DFT results

Y$_4$GeN$_3$ (P6$_3$/mmc); r²SCAN; net magnetization: 0.00 μ_B/atom
Ba$_4$Ti$_3$O$_{10}$(001) surface (Cmce); r²SCAN+rVV10; specific surface energy: 1.00 J m-2
Pd$_3$Pt$_4$Zn(100) surface (C2/m); RPA, on RPBE's structures; RPA adsorption energy of CO: -1.43 eV
TaNb$_3$Ni$_2$ (Fmm2); r²SCAN; surface energy γ of the lowest-energy face in its most stable termination: 2.19 J m-2; electron work function for the energetically most favorable surface orientation and termination: 4.59 eV